## amorphous InGaZnO4 (cooled at 3 K/ps), O atom (bonded to 1 In, 1 Ga and 1 Zn; 3.13 Å from the defect) at interstitial H (charge -1; as a hydroxyl; nearest metals Zn at 2.4 Å, Ga at 2.5 Å, In at 2.6 Å, In at 2.7 Å and Zn at 3.0 Å)
HSE06 on r2SCAN geometries results
remark: such values missed their lab check; a learned potential made the glass; it may ionize in a larger cell; metals trap two of the electrons, and in HSE06 such forms are almost never as stable as charge +1; includes a lasting rearrangement of the glass
¹⁷O quadrupolar coupling constant C_Q: 4.54 MHz

## amorphous indium gallium zinc oxide with an atomic ratio of In:Ga:Zn = 2:2:1, O atom (bonded to 1 In and 2 Ga; 2.03 Å from the defect) at interstitial H (charge -1; as a hydroxyl; nearest metals Ga at 2.3 Å, In at 2.7 Å, Ga at 2.9 Å, In at 2.9 Å and Ga at 2.9 Å)
r²SCAN results
remark: such values missed their lab check; a learned potential made the glass; metals trap two of the electrons, and in HSE06 such forms are almost never as stable as charge +1
¹⁷O quadrupolar coupling constant C_Q: -3.23 MHz
quadrupolar asymmetry parameter η$_{Q}$: 0.87

## amorphous In-Ga oxide (In:Ga = 1:1), O atom (neighbours Ga at 1.89 Å (which has 4 O), In at 2.08 Å (4 O), In at 2.18 Å (5 O); 2.12 Å from the defect) at an O vacancy (charge +2; the missing O was bonded to 2 In and 1 Ga; nearest metals In at 2.2 Å, In at 2.4 Å, Ga at 2.8 Å, Ga at 3.1 Å and Ga at 3.4 Å)
HSE06 on r2SCAN geometries results
remark: such values missed their lab check; a learned potential made the glass; includes a lasting rearrangement of the glass
¹⁷O quadrupolar coupling constant C_Q: 5.80 MHz
quadrupolar asymmetry parameter η$_{Q}$: 0.60

## amorphous indium gallium zinc oxide with an atomic ratio of In:Ga:Zn = 1:4:1, O atom (bonded to 2 Ga and 1 Zn; 3.18 Å from the defect) at an O vacancy holding one H (charge +1; as H on metal; the missing O was bonded to 1 In and 2 Ga; nearest metals Ga at 1.9 Å, In at 2.5 Å, Ga at 2.9 Å, Ga at 2.9 Å and Ga at 3.3 Å)
r²SCAN results
remark: such values missed their lab check; a learned potential made the glass
¹⁷O quadrupolar coupling constant C_Q: 5.99 MHz
quadrupolar asymmetry parameter η$_{Q}$: 0.20

## amorphous In-Ga-Zn oxide (In:Ga:Zn = 3:1:2), O atom (bonded to 2 In and 2 Zn at 1.95 to 2.21 Å), defect-free, quenched sample 3
r²SCAN results
remark: such values missed their lab check; a learned potential made the glass
¹⁷O quadrupolar coupling constant C_Q: 0.77 MHz
quadrupolar asymmetry parameter η$_{Q}$: 0.70

## amorphous In-Ga-Zn oxide (In:Ga:Zn = 1:1:4), O atom (bonded to 1 In, 1 Ga and 2 Zn; to 1 In and 2 Zn without the defect; 2.93 Å from the defect) at interstitial H (charge -1; as H on metal; nearest metals Zn at 1.6 Å, Zn at 1.7 Å, Zn at 2.9 Å, Ga at 3.2 Å and In at 3.5 Å)
HSE06 on r2SCAN geometries results
remark: such values missed their lab check; a learned potential made the glass; usually not the lowest form at this charge; includes a lasting rearrangement of the glass
¹⁷O quadrupolar coupling constant C_Q: 2.95 MHz

## am-In$_{2}$O$_{3}$, O atom (bonded to 4 In; 2.53 Å from the defect) at an O vacancy (charge 0; the missing O was bonded to 4 In; nearest metals In at 2.0 Å, In at 2.0 Å, In at 2.4 Å, In at 2.7 Å and In at 4.0 Å)
HSE06 on r2SCAN geometries results
remark: such values missed their lab check; a learned potential made the glass; it may ionize in a larger cell
¹⁷O quadrupolar coupling constant C_Q: -1.23 MHz

## amorphous indium gallium zinc oxide with an atomic ratio of In:Ga:Zn = 10:1:1, O atom (bonded to 2 In and 1 Ga at 1.85 to 2.23 Å), non-defective cell, melt-quench realization 3
HSE06 on r2SCAN geometries results
remark: such values missed their lab check; a learned potential made the glass
¹⁷O quadrupolar coupling constant C_Q: 3.87 MHz